Calculated properties

Q: What does LAK with a full core hole on r2SCAN geometries give for an O atom (neighbours Ga at 1.93 Å (which has 4 O), Ga at 2.00 Å (5 O), In at 2.17 Å (5 O), In at 2.46 Å (5 O)) in amorphous In-Ga-Zn-O (In:Ga:Zn = 3:2:1) (quenched structure 8, no defects, broadening of 1 eV, energy axis shifted so the ZnO peak matches experiment) (remark: such values missed their lab check; a learned potential made the glass)?
A: The oxygen K-edge XAS onset (0.25 Mb cross-section threshold) is 532.61 eV, the O K-edge XAS centroid (528–548 eV) is 538.18 eV, the energy position of peak 1 of 3 in the O K-edge X-ray absorption near-edge structure is 534.4 eV, the photon energy of O K-edge absorption peak 2 of 3 is 537.6 eV and the O K-edge photoabsorption peak location (no. 3 of 3) is 546.6 eV.

Task: estimate the transition-state theory with Eckart tunneling on r2SCAN-D4//ωB97X-D3(BJ) result for the gas-phase reaction of Ir(cod)Cp with HCOOH giving Ir(HCOO)(cod) and cyclopentadiene (cod: 1,5-cyclooctadiene) (remark: the same calculation in ωB97M-V missed its lab check on rates; part of the path wasn't followed, so the barrier may be higher).
Answer: log10(k_∞/cm³ molecule⁻¹ s⁻¹) at 100 °C -24.4, log10(k_∞/cm³ molecule⁻¹ s⁻¹) at 200 °C -22.4, log10(k_∞/cm³ molecule⁻¹ s⁻¹) at 300 °C -21.1 and log10(k_∞/cm³ molecule⁻¹ s⁻¹) at 400 °C -20.2

Task: estimate the rev-vdW-DF2 result for the band of the rock of CH3 bonded to Si (mixed with the motion of the slab's own bonds; the highest in wavenumber of 3 such; 4 modes per cell) at the reacting site before the step O-H* + HfCl4 → O-HfCl3* + HCl on α-cristobalite SiO2(101) with 2.4 OSiMe3 and 2.4 OH per nm² (1.6 nm² cell) (remark: such values missed their lab check in r2SCAN+rVV10; one of several forms of this termination; less sure, as it couples to atoms that were held).
Answer: intensity-weighted band center in the harmonic approximation 800 cm⁻¹

Q: What does r2SCAN+rVV10 give for a top Mg atom (originally bonded to 5 Cl) carrying 2 tfac (the surface has 2 Cl fewer; tfac = trifluoroacetylacetonate) on MgCl₂ (101̄4) (simulation cell with a 1.56 nm² cross-section parallel to the surface)?
A: The Bader atomic charge of Mg is 1.76 e, the overall QTAIM (Bader) charge of the ligands is -1.83 e, the outward displacement of the Mg atom is 0.32 Å, the length of the shortest bond between Mg and a surface atom is 2.46 Å and the remaining surface coordination of the Mg atom, ligands excluded is 3.

Task: estimate the r2SCAN on r2SCAN+rVV10 geometries result for the reaction Al-O + H2 → Al-H + H-O of one molecule with one Al-O bond in Al₂SiO₅ in the amorphous state (one representative bond, d(Al–O) = 1.76 Å, forming ∠Al–O–Al = 114° and 128°, attacked Al bound to 4 O, leaving O to 3 Al) (remark: the same calculation in r2SCAN+rVV10 missed its lab check on reaction energies; a learned potential made the glass; the search is unsure in glasses with a metal; the attacked bond doesn't fully break).
Answer: reaction energy relative to the gas-phase molecule and the pristine glass (negative = exothermic) 2.19 eV

Q: What does HSE give for a Pd atom occupying a Bi lattice site in rhombohedral Bi₂Se₃ in R3̄m (remark: spin-orbit coupling matters here, and is left out; less sure for a partly filled d or f shell; a charge may not be stable; this method missed its lab check)?
A: The transition level ε(+/0) measured from the VBM is 0.29 eV, the transition level ε(+/0) measured down from the CBM is 0.54 eV, the transition level ε(0/−) measured from the VBM is 0.38 eV and the transition level ε(0/−) measured down from the CBM is 0.46 eV.

Q: What does r2SCAN+rVV10 give for the etch step HCl(g) → Cl (on 1 In) + H (on 1 O) (HCl splitting its H-Cl bond, starting over In and O) on fluorinated (111) surface of cubic bixbyite In₂O₃, 10.1 F atoms/nm² (simulation cell with a 1.78 nm² cross-section parallel to the surface) (remark: not checked against measurements; no saddle was found; the barrier from the intact adsorbed state is unknown; the surface has many forms, and lower ones may exist)?
A: The activation energy referenced to the starting configuration of the path is 0.00 eV.

Task: estimate the PBEsol on HSE06 geometries result for a Sc atom occupying a Zr lattice site adjacent to an O vacancy in m-ZrO₂ (charge +2, spin 1/2, on the O site with 3 Zr at a mean 2.09 Å, about C1 symmetry, nucleus: Zr with 6 O at 2.03 to 2.26 Å, 3.61 Å from the atom with the most spin).
Answer: integrated spin magnetization in the atom's Voronoi volume -0.001 electrons

Q: What does LDA give for Zr-doped zinc-blende ZnO (2.08% of cation sites) with 2.08% compensating cation vacancies (fully relaxed, single Zn₄₆ZrO₄₈ SQS) (remark: not checked against measurements)?
A: The total energy relative to the wurtzite structure is 20.3 meV per formula unit.

Task: estimate the binary-encounter-Bethe (BEB) theory on G0W0 levels//ωB97X-D3(BJ) result for gaseous LaMe2 (name: dimethyllanthanum) (remark: not checked against measurements).
Answer: 50 eV total electron ionisation (EI) cross-section 15.1 Å², 70 eV total electron ionisation (EI) cross-section 15.0 Å², 100 eV total electron ionisation (EI) cross-section 13.9 Å², 200 eV total electron ionisation (EI) cross-section 10.3 Å², 500 eV total electron ionisation (EI) cross-section 5.79 Å² and 1000 eV total electron ionisation (EI) cross-section 3.44 Å²

Task: estimate the r²SCAN result for N on O's site next to N on O's site in cubic Sc2O3 in Ia-3 (in its lowest form at each charge) (remark: the supercell may bias an open shell's anisotropy; not checked against measurements).
Answer: algebraically smallest eigenvalue of P_ij, the elastic dipole tensor, in the +3 charge state with E_F at the valence-band edge (positive if the crystal expands) 7.7 eV, elastic dipole tensor, middle principal component, q = +3, E_F at VBM, positive if the defect expands the lattice 14.7 eV and largest principal value of the elastic dipole tensor in charge state +3 with the Fermi level at the VBM (positive for lattice expansion) 17.6 eV

Task: estimate the PW6B95-D3(BJ)//ωB97X-D3(BJ) result for the gas-phase ligand exchange Ti(CH₃CH(CH₃)O)4 + Si₂H₆ → TiH(CH₃CH(CH₃)O)3 + CH₃CH(CH₃)OSiH₂SiH₃ (remark: not checked against measurements).
Answer: Δ_rH(298 K) 73.0 kJ mol⁻¹

Task: estimate the r²SCAN result for ordered Te-for-Ru substitution (1 per 16 Ru sites) in Ru in P6₃/mmc (cell formula Ru₁₅Te, SG P6̄m2, charge 0, tensile axis [0001], other σ_ij = 0) (remark: run without spin, though a magnetic state lies lower at the highest stress).
Answer: transverse strain ε_[21̄1̄0] under an applied tensile strain of 11.2% -2.0 %, transverse strain ε_[21̄1̄0] under an applied tensile strain of 12.5% -2.3 % and transverse strain ε_[21̄1̄0] under an applied tensile strain of 15% -2.7 %

Task: estimate the rev-vdW-DF2 result for the reaction Ir(MeCp)(cod)* → Ir(cyclo[CCH2CH2CHCHCH2CH2CH])(MeCp)* + H* on Ir(111) precovered with 7.4 O per nm² (1.61 nm² cell, cod: 1,5-cyclooctadiene).
Answer: r(C···H) of the scissile bond in the transition structure 1.78 Å, rigid-slab imaginary frequency at the first-order saddle point, given as a positive number 680 cm⁻¹, q_Bader(ads) at the TS 0.43 e and zero-point vibrational energy correction to the forward reaction barrier -0.19 eV

Task: estimate the PBEsol on r2SCAN geometries result for an additional lithium atom in the amorphous WSi₂ matrix (largest-void insertion with ionic relaxation, mean of the per-site values) (remark: the same calculation in r2SCAN missed its lab check; a learned potential made the glass; single hops understate the barrier to diffusion).
Answer: migration barrier of the lowest-energy single hop, relative to its starting site 1.18 eV and transition-state solution energy for the easiest hop, relative to bulk lithium 0.70 eV

Task: estimate the LDA result for wurtzite GaN with Zn on 25% of the cation sites and W on 8.33% of the cation sites (stress-free, one quasi-random Ga32Zn12W4N48 cell, uniform polarization reversal through the layered hexagonal structure) (remark: not checked against measurements; an electronic state is unsure; a structure has almost no gap, so the k-mesh may be too coarse).
Answer: transition-state energy for polarization switching, relative to the initial polar state 327.1 meV per formula unit and energy difference between the reversed and initial states at fixed dopant positions 14.1 meV per formula unit

Task: estimate the HISS result for Si dangling bond back-bonded to two Si and one O near the HfSiO₄/Si(001) interface (0.7 Å into the Si from interface 1, the upper (001) face of Si against HfSiO4, total charge 0, reaction: Si-H + H′2 → Si-H′ + HH′) (remark: one path at one site in one model; the products have a lower arrangement; the same calculation in HSE06 missed its lab check).
Answer: E_final − [E(isolated neutral passivated site) + E(H₂, gas)] 0.38 eV

Task: estimate the r2SCAN molecular dynamics result for the antimony recoil atom in AlSb in F4̄3m (individual trajectory, 144-atom cell, T = 0 K, struck atom bound to 4 Al atoms and given 13.1 eV of kinetic energy, directed about 3° from [111] and 68° from the direction of a bonding partner, Al atom 4.6 Å forward along the recoil axis at a lateral offset of 2.3 Å).
Answer: PKA kinetic energy at t = 863.64 fs 0.11 eV

Q: What does r²SCAN give for an O atom (bonded to 2 Ga and 1 Zn at 1.84 to 1.94 Å) (the highest in coupling of 3 such) in a-Ga-Zn-O (cation ratio Ga:Zn = 2:1) (melt-quench model no. 5, without defects) (remark: such values missed their lab check; a learned potential made the glass)?
A: The ¹⁷O quadrupole coupling constant (C_Q) is 5.77 MHz and the η (EFG) is 0.41.

Task: estimate the HSE06 on r2SCAN geometries result for an O atom (bonded to 1 Ga and 3 Zn; 3.19 Å from the defect) at interstitial H (charge -1; as H on metal; nearest metals Zn at 1.6 Å, Zn at 1.7 Å, Zn at 2.9 Å, Zn at 3.1 Å and Ga at 3.2 Å) in a-Ga-Zn-O (cation ratio Ga:Zn = 1:2) (remark: such values missed their lab check; a learned potential made the glass; usually not the lowest form at this charge; the sign means little, as η is near 1).
Answer: ¹⁷O quadrupole coupling constant (C_Q) -2.52 MHz

Task: estimate the RPBE on r2SCAN+rVV10 geometries result for a short-circuited Mo(110)/HfO₂(001)/Mo(110) capacitor with a polar Pca2_1 film (8 cation planes thick, bcc Mo strained to fit the film, abrupt single-domain model, polarization counted from cubic fluorite, with 1/2 O added for each outermost cation at its top interface, polarized away from the top interface) (remark: the same calculation in HSE06 missed its lab check).
Answer: electron barrier Φ_e at the interface with negative bound polarization charge 1.63 eV, n-type SBH (polarization into the interface) 2.22 eV, Φ_p (P pointing away from the interface) 2.96 eV and hole Schottky barrier height with polarization pointing toward the interface 2.37 eV

Q: What does r²SCAN give for VSi₂ in P6₂22 (C40-type, [0001] tensile loading, transverse and shear stresses relaxed) (remark: run without spin, though a magnetic state lies lower at the highest stress)?
A: The deformation energy ΔE at 1% strain in tension is 1.7 meV/atom, the deformation energy ΔE at 2.5% strain in tension is 10.0 meV/atom, the deformation energy ΔE at 5% strain in tension is 37.3 meV/atom, the deformation energy ΔE at 7.5% strain in tension is 78.2 meV/atom, the deformation energy ΔE at 10% strain in tension is 129.7 meV/atom and the deformation energy ΔE at 12.5% strain in tension is 189.4 meV/atom.

Q: What does HSE give for F in an interstitial position adjacent to F in an interstitial position in InGaZnO₄ in P2/m (no cation disorder, net spin moment 0 μB in charge state 0 and 1 μB in charge state -1, charge state 0 being a metastable configuration) (remark: a lower electronic state was found; it has rearranged away from the named sites; one charge is never the lowest (negative U); such values missed their lab check)?
A: The ΔE_rel at q = 0, initial geometry q = -1 is 2.24 eV.

Task: estimate the LAK on r2SCAN geometries result for an O atom (bonded to 3 In and 1 Zn; 3.10 Å from the defect) at an O vacancy (charge +2; the missing O was bonded to 2 In and 2 Zn; nearest metals Zn at 2.4 Å, In at 2.5 Å, Zn at 2.7 Å, In at 2.8 Å and Zn at 2.9 Å) in a-In-Zn-O (cation ratio In:Zn = 1:1) (remark: such values missed their lab check; a learned potential made the glass).
Answer: ¹⁷O quadrupole coupling constant (C_Q) -3.07 MHz

Task: estimate the r2SCAN+rVV10 result for initially unpassivated InP(110) with oxygen adsorbed to an areal density of 4.1 atoms/nm² (simulation cell with a 1.47 nm² cross-section parallel to the surface) (remark: a rebuilt layer, which a real surface needn't reach; this method missed its lab check on level shifts).
Answer: valence band edge of the top half of the slab, referenced to the vacuum level -5.40 eV and conduction band edge of the slab's upper half on the absolute (vacuum) scale -3.92 eV

Q: What does CCSD(T)//ωB97X-D3(BJ) give for the gas-phase dissociative ionization e⁻ + CrO2H(OiPr) → CrO2H + OiPr⁺ (rearranged) + 2 e⁻ (remark: not checked against measurements; some of this molecule's thresholds have a large triples correction)?
A: The thermochemical onset at 0 K is 9.87 eV.

Task: estimate the r2SCAN+rVV10//rev-vdW-DF2 result for the reaction Cu(cyclo[CH2CH2CHCHCH2CHCHCH])* → Cu* + cyclo[CH2CH2CHCHCH2CHCHCH]* on Al/Cu-terminated θ-CuAl2(101) (remark: the same calculation in rev-vdW-DF2 missed its lab check; the saddle has no imaginary mode on a rigid slab; the surface itself rearranges).
Answer: forward activation barrier from the adsorbed reactant 0.37 eV

Task: estimate the rev-vdW-DF2 result for an ordered monolayer of the carboxylic acid C12H24O2 (R-COOH → RCOO* + H*, R = undecyl, H* on a surface anion) on rutile SnO₂, clean (110) surface (4.66 molecules/nm², 2 per cell) (remark: this kind of calculation missed its lab check; sensitive to the slab's thickness; not every molecule is bonded to the surface; protons moved, so the layer isn't quite the equation's product).
Answer: monolayer thickness d between the uppermost atoms of the uncoated substrate and of the molecules, neglecting H 14.2 Å

Q: What does r2SCAN-D4//ωB97X-D3(BJ) give for the gas-phase reaction of Pt(CH₃)₂(COD) and AlI₃ yielding Pt(CH₃)(COD)I and Al(CH₃)I₂ (cod: 1,5-cyclooctadiene) (remark: not checked against measurements)?
A: The Δ_rH(298 K) is -19.7 kJ mol⁻¹.

Q: What does LC-ωPBE-D3(BJ)/SMD//B3LYP-D4 give for the aqueous SiF₃-N(CH₃)₂ + OH⁻ reaction (Si–N cleavage, SiCN cluster model) (3 additional explicit water molecules, 1 M etchant, associative mechanism) (remark: this method missed its lab check)?
A: The ΔG(INT3, adduct) vs. separated reactants at 25 °C is -75.3 kJ mol⁻¹ and the G(product complex) − G(separated reactants) at 25 °C is -112.8 kJ mol⁻¹.

Task: estimate the optB88-vdW//rev-vdW-DF2 result for SiH₂Cl₂* → SiH₂Cl* + Cl* on TaSi₂(101̄2), Si-terminated, 7.9 CH₃ nm⁻² precoverage (1.53 nm² of surface per periodic cell) (remark: the same calculation in rev-vdW-DF2 missed its lab check on clean surfaces' barriers; the layer has a lower arrangement that the search missed; the surface itself rearranges; the layer rearranges into a higher form than its reference, and a lower one may exist; the barrier may be far too high, as the top wasn't joined to the reactant; no saddle, as the path falls straight to the products; further bonds break past the saddle).
Answer: apparent activation energy along the proposed path, relative to the reactant in the gas phase 1.97 eV

Q: What does r2SCAN+rVV10 give for the reaction OH* + N2H4 → NHNH2* + H2O (surface group's replacement) on OH-covered wurtzite ZnO(0001) with 5.6 bridging OH groups per nm² (cell cross-section 1.08 nm² parallel to the surface) (remark: the polar slab has an unscreened field)?
A: The d(H–O) at the TS (bond formed) is 1.27 Å, the d(Zn–N) at the TS (bond formed) is 2.08 Å, the transition-state interatomic distance of the N–H bond broken in the reaction is 1.23 Å, the length of the shortest of 3 scissile Zn–O bonds in the TS geometry is 1.95 Å, the TS bond length r(Zn–O), longest of 3 bonds broken in the reaction is 3.88 Å and the lower bound on ν‡ (imaginary mode, absolute value) is 407 cm⁻¹.